Simulation summary

Calculations on tetragonal HfTi5C3N3 (space group No. 99) with MS-B86bl yield a density of electronic states g(E) within roughly 0.4 eV on either side of the Fermi level of 0.312 states/eV per atom.